## bismuth sulfate (C2/c, monoclinic)
r²SCAN results
modulus of rigidity: 28 GPa
E: 69 GPa